Computed values

AgCu2PS4 (No. 31) (ε = +2.4% along [010], all other strain components zero) was studied in PBEsol, where its lowest optical phonon at the zone centre (negative if imaginary) equals 43.20 cm⁻¹.

GaAl2B2N5 (No. 160) (biaxially strained by -2.25% in the (0001) plane) was studied in r2SCAN, where its lowest optical phonon at the zone centre (negative if imaginary) equals 113.7 cm⁻¹, its mean lattice thermal conductivity at 300 K equals 19.87 W/(m K), its lattice thermal conductivity across the c axis at 300 K equals 21.02 W/(m K) and its mean lattice thermal conductivity at 300 K with a single isotope of each element equals 20.16 W/(m K).

PbCd2S3 (Imm2) (+4.5% uniaxial strain along [001], other dimensions held) was studied in PBEsol, where its lowest optical phonon at the zone centre (negative if imaginary) equals 34.57 cm⁻¹, its mean electronic relative permittivity equals 6.535 and its long-wavelength refractive index (mean over directions) equals 2.556.

TiWCoCu (Pmmm) (+2% uniaxial strain along [001], other dimensions held) was studied in MACE-MPA-0 (machine-learned potential), where its lowest optical phonon at the zone centre (negative if imaginary) equals 66.00 cm⁻¹.